According to r2SCAN, an O atom (bonded to 3 In; 3.57 Å from the defect) at an O vacancy holding one H (charge -1; as H on metal; the missing O was bonded to 2 In and 1 Ga; nearest metals In at 2.0 Å, In at 2.3 Å, Ga at 2.4 Å, Ga at 3.0 Å and Zn at 3.5 Å) in amorphous In-Ga-Zn oxide (In:Ga:Zn = 3:1:2) (remark: not checked against measurements; a learned potential made the glass; metals trap two of the electrons, and in HSE06 such forms are almost never as stable as charge +1; without the cell's charged background, about 0.2 eV higher per unit of positive charge; with the core hole its sign may differ) has a ΔEB(O 1s, initial state) with respect to the pristine-film O average of -0.39 eV and an O 1s BE shift (initial state only, same atom, defective minus pristine) of 0.07 eV.